Q: What does r²SCAN+D3(BJ)-ATM give for Lu2Si2O7 (C2/m)?
A: The m_h* (harmonic average over directions) is 2.730 m_e.

Q: What does rVV10 give for Ti2WS2Se2Te2 (P3m1, no. 156)?
A: The average DOS within approximately ±0.4 eV of the Fermi level is 0.588 states/eV per atom.